## amorphous multicomponent oxide with In, Ga and Zn cations in a mole ratio of 1:4:1, O atom (bonded to 1 In and 2 Ga; 3.05 Å from the defect) at an O vacancy (charge +2; the missing O was bonded to 1 In, 1 Ga and 1 Zn; nearest metals Zn at 2.2 Å, In at 2.4 Å, Ga at 2.7 Å, Ga at 3.2 Å and Ga at 3.8 Å)
r²SCAN results
remark: such values missed their lab check; a learned potential made the glass
¹⁷O quadrupolar coupling constant C_Q: 4.97 MHz
asymmetry ηQ of the quadrupole coupling tensor: 0.42

## an O vacancy in amorphous InGaZnO4 of low density (5.24 g/cm³)
HSE06 (relaxed in HSE06) results
remark: a learned potential made the glass; not checked against measurements; the RPA puts such levels lower in energy
standard deviation of the (+2/0) charge transition level over sites: 0.40 eV
σ of ε(+2/0) over sites, after any downhill hop at each charge: 0.24 eV

## Si vacancy near the SiO2 interface with fully relaxed (001)-oriented Si0.25Ge0.75, 8.0 Å into Si0.25Ge0.75 from interface no. 1, site having 3 Ge and 1 Si atoms as bonding partners
HSE results
remark: one site in one model; shallow levels aren't counted; includes a wider rearrangement of the stack
stable charge state at the VBM of Si0.25Ge0.75: 0.00 e
stable defect charge state at EF = EC of Si0.25Ge0.75: -2 e

## distorted cubic TaN(100) without adsorbates, C atom (bonded to N and 2 C; one of 2 alike) of intact adsorbed benzotriazole, 0.65 nm⁻² coverage
r2SCAN ΔSCF on r2SCAN+rVV10 geometries results
remark: its lab check passed, but had no case like this; the thin slab distorts; the surface is metastable, as it has a lower form; the slab is probably too thin, so it may be 0.4 eV off
C 1s core-level binding energy relative to EF (calibrated against one experimental peak): 285.85 eV

## amorphous Ga-Zn oxide (Ga:Zn = 1:1), O atom (bonded to 2 Ga and 1 Zn; 2.80 Å from the defect) at an O vacancy (charge +2; the missing O was bonded to 2 Ga and 1 Zn; nearest metals Ga at 2.0 Å, Ga at 2.1 Å, Zn at 2.5 Å, Ga at 3.3 Å and Ga at 3.4 Å)
HSE06 on r2SCAN geometries results
remark: such values missed their lab check; a learned potential made the glass
¹⁷O quadrupolar coupling constant C_Q: 4.53 MHz

## unsaturated bond on a Si atom bonded to three O atoms, close to the interface of SiO2 on Si(110), 4.3 Å into the amorphous SiO2 from interface 2, total charge 0, reaction: Si-H + H′2 → Si-H′ + HH′
HSE results
remark: one path at one site in one model; this method missed its lab check
initial-state energy relative to the isolated neutral passivated site and gas-phase H2: 0.27 eV
ΔE of the final state (reference: passivated site alone at q = 0 and free H2): 0.17 eV

## initially bare GaN(10-10), after adsorbing 8.1 H per nm², reaction 1/2 H2(g) → H(surface), 0.99 nm² cell
r2SCAN+rVV10 results
remark: not checked against measurements
integral reaction energy at this coverage, averaged from zero coverage: -0.98 eV
mean differential reaction energy over the coverage step from 6.1 per nm² to this coverage: -1.01 eV

## C2H4 adsorbed on Hf/N-terminated HfN(100)
optB88-vdW//rev-vdW-DF2 results
remark: the same calculation in rev-vdW-DF2 missed its lab check
adsorption energy E_ads (negative = bound): -1.14 eV
formation energy relative to CH4(g) and H2(g): 1.17 eV

## gaseous AlOBr, name: bromooxoaluminium
binary-encounter-Bethe (BEB) theory on G0W0 levels//ωB97X-D3(BJ) results
remark: not checked against measurements
Maxwellian-averaged ionization rate coefficient at an electron temperature of 2 eV: 2.4e-16 m³/s
Maxwellian-averaged ionization rate coefficient at an electron temperature of 3 eV: 2e-15 m³/s
Maxwellian-averaged ionization rate coefficient at an electron temperature of 5 eV: 1.3e-14 m³/s
Maxwellian-averaged ionization rate coefficient at an electron temperature of 10 eV: 6.6e-14 m³/s

## rearranged configuration of F- and NH-bearing amorphous Si3N4, one impact of a neutral 15 eV Ar atom, normal incidence, aim point 0.1 Å from the highest-lying Si, line–atom distances 0.69 Å (F, 0.6 Å above top) and 0.10 Å (Si, 0.8 Å below top), 0 K slab, depth = distance below the highest host atom, negative when above
r2SCAN molecular dynamics results
remark: one trajectory, not a mean; a learned potential made the glass
E_kin,slab(t = 1.3 fs): 0.00 eV
E_kin,slab(t = 8.8 fs): 0.00 eV
E_kin,slab(t = 16.3 fs): 0.08 eV
E_kin,slab(t = 23.8 fs): 2.14 eV
E_kin,slab(t = 25.3 fs): 3.17 eV
E_kin,slab(t = 38.8 fs): 7.58 eV

## InCl2I + HI → InClI2 + HCl (gas-phase protonolysis)
transition-state theory with Eckart tunneling on PBE0-D3(BJ)//ωB97X-D3(BJ) results
remark: the same calculation in ωB97M-V missed its lab check on rates; overstated, as the saddle lies below the reactants
log10 of the bimolecular rate constant in cm³/(molecule·s) at 100 °C (high-pressure limit): -10.1
log10 of the bimolecular rate constant in cm³/(molecule·s) at 200 °C (high-pressure limit): -10.7
log10 of the bimolecular rate constant in cm³/(molecule·s) at 300 °C (high-pressure limit): -11.1
log10 of the bimolecular rate constant in cm³/(molecule·s) at 400 °C (high-pressure limit): -11.4

## gaseous Ni(CH3CH(CH3)O)(acac), acac: acetylacetonate
ωB97M-V//ωB97X-D3(BJ) results
multiplicity of the electronic ground state: 3

## Ge(100)-p(2×2) (clean, buckled dimers), O atom (bonded to C, and to Ge of the surface) of intact adsorbed CF3COOH, 0.78 nm⁻² coverage
PBEsol ΔSCF on r2SCAN+rVV10 geometries results
BE(O 1s) relative to E_vac of the surface prior to adsorption (single-line experimental calibration): 535.79 eV

## diamond(100)-(2×1) surface whose dimer atoms each carry one H, etch step (*C)2(*CH)CH + H(g) → (*C)2CH2 + *CH• (H• breaking the C-C dimer bond), surface area of 1.01 nm² per cell
r2SCAN+rVV10 results
remark: not checked against measurements
initial-state adsorption energy E_ads (negative values indicate binding): -0.09 eV
reaction energy relative to the separated reactants: -0.85 eV

## In-Ga-O in the amorphous phase (In:Ga at. ratio 2:1), Ga atom (bonded to 6 O; 2.55 Å from the defect) at interstitial H (charge -1; as a hydroxyl; nearest metals Ga at 2.6 Å, In at 2.7 Å, In at 2.7 Å, In at 2.8 Å and Ga at 3.0 Å)
LAK on r2SCAN geometries results
remark: such values missed their lab check; a learned potential made the glass; it may ionize in a larger cell; metals trap two of the electrons, and in HSE06 such forms are almost never as stable as charge +1; the sign means little, as η is near 1
⁷¹Ga quadrupole coupling constant (C_Q): 20.3 MHz

## V_O–H pair near the SiO2/GaN heterointerface on the polar faces, a-SiO2/GaN(000-1) N-face, interface 2, 1.4 Å into the a-SiO2
HSE results
remark: one site in one model; the passivant doesn't stay bonded at the defect
net spin magnetic moment in charge state +2: 1 Bohr magnetons
d(H–N), shortest bond of the H atom, q = +2: 1.016 Å
IAO atomic charge of H for the defect in charge state +2: 0.31 e
Hirshfeld spin moment of the Si atom carrying the most spin, charge state +2: 0.52 Bohr magnetons

## 4H-SiC (space group P63mc), interstitial Si, 4H polytype, charge +1, spin 1/2, about C1 symmetry, nucleus: Si with 3 C at 1.84 to 1.86 Å and 6 Si at 2.31 to 2.36 Å, part of the defect, 2.36 Å from the atom with the most spin
PBEsol on HSE06 geometries results
remark: this charge is never the stable one; probably depends on the cell's size; sensitive to the k-mesh; the isotropic part lacks core polarization
Si-29 contact hyperfine constant: -18.5 MHz
anisotropic ²⁹Si hyperfine constant b (A∥ = a + 2b): -2.59 MHz

## rhombohedral lanthanum aluminum oxide, Sc_Al center, most stable configuration of each charge state
HSEsol results
remark: rough, as the host's stress is far from linear; the supercell may bias an open shell's anisotropy; not checked against measurements
dE_f/dε_∥ ((001) biaxial strain, tension positive, charge state +1, EF = E_VBM): -318 meV/%
dE_f/dε for uniaxial stress ∥ [100] (ε > 0 in tension, q = +1, EF = E_VBM, min. over orientations): -66 meV/%
upper limit over orientations of the formation energy vs. tensile strain slope, uniaxial stress along [100], charge +1, Fermi energy at the valence band edge: -50 meV/%

## P incorporated on an interfacial Sc lattice site in a commensurate Al3Sc(111)/Ru(0001) heterostructure, 1 solute per 0.87 nm², 3:13 surface unit cell match, twist angle 16.1°, Ru strain 2.7% and 2.7%
GGA-PBEsol results
remark: the same calculation in r2SCAN missed its lab check; an idealized interface, with no sites tried inside the Ru; the conductor would break within itself first
solute-induced change in the work of separation per solute atom in the Rice-Wang model, solute on the Al3Sc side after fracture (negative = embrittling): 0.85 eV

## amorphous multicomponent oxide with In, Ga and Zn cations in a mole ratio of 1:1:2, O atom (bonded to 3 In and 1 Zn; 3.89 Å from the defect) at an O vacancy holding one H (charge -1; as H on metal; the missing O was bonded to 1 In, 1 Ga and 1 Zn; nearest metals Ga at 1.7 Å, In at 2.2 Å, Zn at 2.4 Å, Zn at 3.1 Å and Zn at 3.2 Å)
r²SCAN results
remark: such values missed their lab check; a learned potential made the glass; it may ionize in a larger cell; metals trap two of the electrons, and in HSE06 such forms are almost never as stable as charge +1
¹⁷O quadrupolar coupling constant C_Q: 2.69 MHz
asymmetry ηQ of the quadrupole coupling tensor: 0.65

## the reaction HCl* → Cl* + H* on Al/Co-terminated CoAl(110) precovered with 7.7 Cl per nm², 0.91 nm² cell
rev-vdW-DF2 results
remark: not checked against measurements
reaction energy for separately adsorbed reactants and products: -1.19 eV

## SiBrCl3* scission to SiBrCl2* + Cl* on Si-terminated ZrSi2 (021) (axis convention c < a < b)
harmonic transition-state theory on optB88-vdW//rev-vdW-DF2 results
remark: the same calculation in rev-vdW-DF2 missed its lab check on barriers; DFT didn't follow the whole path
log10 k_fwd (s⁻¹) at 200 °C: 9.7
log10 k_fwd (s⁻¹) at 300 °C: 10.2
log10 k_fwd (s⁻¹) at 400 °C: 10.5
log10 of the backward rate constant in site⁻¹ s⁻¹ at 300 °C and unit coverages: -4.0
base-10 logarithm of the reactive sticking coefficient at 300 °C: -2.2

## Cu(111) clean surface, reaction AlMe* → Al* + Me* (further dissociation; following AlMe3 → AlMe2* + Me* and then AlMe2* → AlMe* + Me*; the grafted Al is bonded to three Cu of the surface), A = 0.88 nm² per surface cell
transition-state theory on rev-vdW-DF2//r2SCAN+rVV10 results
remark: not checked against measurements
decadic logarithm of the kinetic constant for passing over the barrier, k in s⁻¹, at 100 °C: -7.4
decadic logarithm of the kinetic constant for passing over the barrier, k in s⁻¹, at 200 °C: -3.3
decadic logarithm of the kinetic constant for passing over the barrier, k in s⁻¹, at 300 °C: -0.6
decadic logarithm of the kinetic constant for passing over the barrier, k in s⁻¹, at 400 °C: 1.3

## indium(III) phosphide (space group F-43m), recoiling P atom, primary knock-on atom with 4 bonds to indium, 0 K simulation cell of 144 atoms, launched roughly 3° off [-1-1-1] and 3° from head-on toward a bonded neighbor, launch line passing 0.1 Å from the indium atom 2.5 Å ahead
r2SCAN molecular dynamics results
highest kinetic energy reached by any atom except the primary knock-on atom after a recoil of 6.91 eV: 3.0 eV
highest kinetic energy reached by any atom except the primary knock-on atom after a recoil of 8.29 eV: 3.7 eV
highest kinetic energy reached by any atom except the primary knock-on atom after a recoil of 9.95 eV: 4.6 eV
highest kinetic energy reached by any atom except the primary knock-on atom after a recoil of 11.9 eV: 5.6 eV
highest kinetic energy reached by any atom except the primary knock-on atom after a recoil of 14.3 eV: 7.0 eV
highest kinetic energy reached by any atom except the primary knock-on atom after a recoil of 15.7 eV: 7.8 eV

## otherwise clean GaP(110), reaction AsHC(CH3)3* → AsH* + H* + CH2C(CH3)2(g) (β-hydride elimination; the group's β H atom goes to a surface P atom that is bonded to its site) at two bonded surface atoms (Ga-AsHC(CH3)3 and P-H), 1.25 nm² cell
r2SCAN+rVV10 results
remark: not checked against measurements; a lower path may exist
Ea: 2.56 eV
reverse barrier height with respect to the products in their adsorbed state: 0.82 eV

## the aqueous cleavage of the Si-Si bond of SiF3-Si(OH)3 (a cluster model of silicon) by HF, 3 further explicit waters, etchant at 1 mol/L, associative path
PBE0-D3(BJ)/SMD//B3LYP-D4 results
remark: this method missed its lab check
free energy of the pre-reaction complex with respect to the isolated reactants at 25 °C: 16.2 kJ mol⁻¹
Gibbs energy of the first transition state relative to the separated reactants (Si-F forms, Si-O forms and H transfer, 25 °C): 54.6 kJ/mol
ΔG for forming the first intermediate, an adduct, from the separate reactants at 25 °C: 26.3 kJ mol⁻¹
ΔG(separated reactants → TS2) at 25 °C (H transfer with Si–Si bond breaking): 99.7 kJ mol⁻¹
ΔG(separated reactants → Int2) at 25 °C, with the bond cleaved and a new substituent on the central atom: 78.5 kJ mol⁻¹
ΔG(separated reactants → product complex) at 25 °C: -106.6 kJ mol⁻¹

## WC (space group P-6m2), (01-12) surface, WC-type structure, 16.1 Å slab, relaxed in the 1×1 cell, cut between atomic planes 0.41 Å apart, with C outermost on one side and W on the other, on the side cut with C outermost, for the W atom 1.15 Å below the outermost atom
r²SCAN results
remark: r2SCAN probably overstates the clean faces' magnetism
out-of-plane displacement Δz from the bulk site (positive outward): 0.22 Å
lateral atomic relaxation from the bulk-truncated position: 0.04 Å
net Bader charge: 1.75 e
nearest W–C separation: 2.169 Å
on-site magnetic moment m: 0.02 Bohr magnetons

## amorphous multicomponent oxide with In, Ga and Zn cations in a mole ratio of 3:2:1, Ga atom (neighbours O at 1.85, 1.87, 1.99 and 2.26 Å; H at 1.57 Å; nearest metal Ga at 3.12 Å; 1.57 Å from the defect) at an O vacancy holding one H (charge -1; as H on metal; the missing O was bonded to 1 In, 2 Ga and 1 Zn; nearest metals Ga at 1.8 Å, Ga at 2.2 Å, In at 2.5 Å, Ga at 3.0 Å and Zn at 3.2 Å)
r2SCAN ΔSCF results
remark: not checked against measurements; a learned potential made the glass; it may ionize in a larger cell; metals trap two of the electrons, and in HSE06 such forms are almost never as stable as charge +1; includes a lasting rearrangement of the glass; without the cell's charged background, about 0.2 eV higher per unit of positive charge
Ga 2p BE shift vs. mean Ga BE of the defect-free film: -0.06 eV

## m-zirconium oxide, Rh_Zr center, Q = +1, S = 1, ~C1
PBEsol on HSE06 geometries results
total spin population on the O atoms: 0.98 electrons
total spin population on the Rh atoms: 1.00 electrons
total spin population on the Zr atoms: 0.02 electrons

## Al(C2H5)2(acac)* on Al-terminated NiAl(100), acac: acetylacetonate
rev-vdW-DF2 results
nearest-neighbour C_ads–Al_surf distance: 2.16 Å
nearest-neighbour O_ads–Al_surf distance: 1.90 Å
longest Al-C bond length in the adsorbate: 1.99 Å
largest C-C bond length inside the adsorbate: 1.54 Å
longest Al-O bond length in the adsorbate: 1.90 Å
longest C-O bond length in the adsorbate: 1.48 Å

## first transition state (TS1) along the pathway by which H3PO4 breaks the Ti–O bond of Ti(OH)3-OTi(OH)3 (a cluster representing TiO2) in water, 2 further explicit waters, etchant at 1 mol/L, a path on which the metal first binds the new group; at this point: Ti-O forms
ωB97M-V/SMD//B3LYP-D4 results
Wiberg bond index of the Ti–O bond to the leaving group: 0.96
IAO partial charge of the central Ti: 1.52 e
IAO atomic charge on the departing O atom: -0.71 e
WBI(Ti–O, forming): 0.06

## amorphous multicomponent oxide with In, Ga and Zn cations in a mole ratio of 1:3:2, O atom (bonded to 1 Ga and 3 Zn; 3.21 Å from the defect) at an O vacancy (charge +2; the missing O was bonded to 1 In, 1 Ga and 2 Zn; nearest metals Ga at 1.9 Å, Zn at 2.3 Å, Zn at 2.3 Å, In at 2.8 Å and Zn at 3.4 Å)
r²SCAN results
remark: not checked against measurements; a learned potential made the glass; without the cell's charged background, about 0.2 eV higher per unit of positive charge; with the core hole its sign may differ
initial-state O 1s binding energy relative to the average for oxygen in the defect-free film: 0.55 eV
O 1s BE shift (initial state only, same atom, defective minus pristine): -0.04 eV